Calculated properties

SiHCH3(ads) → CH3(ads) + SiH(ads) on NiSi(010) (Ni–Si termination, axis order b < a < c) was studied in RPBE//rev-vdW-DF2, where its forward activation barrier from the adsorbed reactant equals 1.06 eV. SiH3(NiPr2) adsorbed on the clean Ti(0001) surface (molecular adsorbate, areal density 0.84 nm⁻²) was studied in vdW-DF2 (remark: the same calculation in r2SCAN+rVV10 missed its lab check; at best metastable, as a reacted form is lower in r2SCAN+rVV10), where its electronic adsorption energy ΔE_ads, exothermic negative equals -0.43 eV. perovskite BaTiO3 with 2 Ca for Ba and 2 Hf for Ti in 8 formula units (one quasi-random cell, stress-free, space group Cm, pseudocubic axes a ≤ b ≤ c) was studied in LDA (remark: not checked against measurements; includes local shifts around the defects), where its site-averaged Ti polar displacement δ_a equals 0.021 Å, its b component of the average Ti polar displacement equals 0.021 Å and its site-averaged Ti polar displacement δ_c equals 0.200 Å. a single Ru adatom at a triangular-microfacet step edge (B step) on the (0001) face of Hf was studied in transition-state theory on RPBE with PBEsol's prefactor (remark: the same calculation in r2SCAN+rVV10 missed its lab check on barriers; the adatom is metastable, as it's lower once it enters or rearranges the surface), where its hopping rate per path along the step edge, at its foot, at 25 °C equals 2.6e+10 s⁻¹ and its hopping rate per path along the step edge, at its foot, at 100 °C equals 6.5e+10 s⁻¹. Within DD-r2SCAN + one-dimensional multiphonon theory with HSE06 coupling, the point defect S_{O} in beta-gallium(III) oxide in C2/m (3-coordinate O site, mean O–Ga bond length 1.91 Å, spin-only moments 1 μB (charge +3) and 0 μB (charge +2)) (remark: one charge is never the lowest (negative U); the host also self-traps holes; the repulsion is overstated; such values missed their lab check badly, and real capture can be far faster) is found to have a hole capture cross-section σ_p at 300 K via direct multiphonon emission, defect charge q = +2 before capture of 4.9e-24 cm². A loss peak (mostly the O-H stretch of OH bonded to Si) in the infrared difference spectrum (after less before, reacting groups only, field normal to the surface, 20 cm-1 line width) of the step O-SiMe3* + SiH2Cl2 → O-SiH2Cl* + SiMe3Cl (earlier: SiMe3(NMe2) binds at O-H and loses NMe2 as HNMe2) on (101) surface of α-cristobalite SiO2 with 4.9 Q³ silanols/nm² (supercell cross-section 1.6 nm²) was studied in r2SCAN+rVV10 (remark: not checked against measurements; the product may have lower forms), where its I_IR lost per cell (one line of equal height) equals 29 km/mol. Within LAK on r2SCAN geometries, an O atom (bonded to 2 In and 1 Zn at 1.94 to 2.23 Å) in non-crystalline In-Zn oxide of metal composition In:Zn = 1:1 (pristine, quenched model 7) (remark: such values missed their lab check; a learned potential made the glass) is found to have a ¹⁷O quadrupolar coupling constant C_Q of -4.79 MHz. Within RPBE, diffusion of the Ti vacancy along the Σ3 (111)[1-10] symmetric tilt grain boundary in rock-salt TiN (remark: not checked against measurements) is found to have a migration energy along [1-10] of 3.02 eV, a migration energy along [11-2] of 3.02 eV, a lowest activation energy for migration along the boundary minus that in the bulk of -0.51 eV and a migration barrier in the easiest direction minus the bulk's, plus the segregation energy of -0.43 eV.